formula; system; method; remark; ²⁹Si isotropic hyperfine coupling constant [MHz]; b(²⁹Si) (A∥ = a + 2b) [MHz]
c-Si; H_i defect, charge 0, spin 1/2, about D3d symmetry, nucleus: Si with 4 Si at 2.36 Å, 6.64 Å from the atom with the most spin, mean of 2 alike; HSE06; "this charge is never the stable one; probably depends on the cell's size; the isotropic part lacks core polarization"; -6.77; -0.04